Simulation summary

formula & symmetry & system & method & remark & result \\
\hline
BaCaAu2 & P4/mmm & - & HSE12s+SOC & - & cell volume per atom 28.0 A^3/atom \\
tetragonal Mg₂ScSn & P4/mmm & - & LDA & without LO-TO splitting & ω_max(Γ) 277 cm-1 \\
SrCu3O4 & P4/mmm & - & GGA-PBEsol & - & C13 30.54 GPa; C33 72.45 GPa; C44 18.01 GPa; largest local magnetic moment (spin contribution) 0.362 Bohr magnetons; ν_VRH 0.312; longitudinal wave velocity of the polycrystalline aggregate 5.220 km/s \\
tetragonal MgZr₂Au₃ & P4/mmm & - & mBEEF & - & formation energy from the elements -0.69 eV per atom \\
rhombohedral Zr₂AuC & R3̄m & - & HSE06 & - & formation energy from the elements -0.76 eV per atom \\
rhombohedral ordered Mg₀.₅Hg₀.₅S & R3m & - & PBEsol+D3(BJ) & - & effective mass of electrons 0.11 m_0 \\
triclinic Na₃LiH₄S₄ & P1 & - & r²SCAN & - & cell volume per atom 20.3 A^3/atom \\
orthorhombic CoCuAu₈ & Cmmm & - & HSE06 & not the ground state; doubtful & formation energy from the elements -0.04 eV per atom \\
monoclinic KLa₂RuO₆ & C2/m & - & SevenNet-l3i5 (machine-learned potential) & not the ground state & lowest zone-center optical phonon frequency (negative if imaginary) 74.89 cm-1 \\
tetragonal ordered Ga₀.₈Al₀.₂As & I4̄ & - & PET-OMAD-S (machine-learned potential) & - & formation energy from the elements -0.33 eV per atom \\
CaCdSn & P63mc & on the lattice of SrCdSn & GGA-PBEsol & - & average distance from each atom to its closest neighbor 3.054 Å; average Ca-site bond length (14 nearest neighbors) 3.561 Å \\
cubic V₇Pt & Im3̄m & - & MACE-MPA-0 (machine-learned potential) & - & formation energy from the elements -0.20 eV per atom \\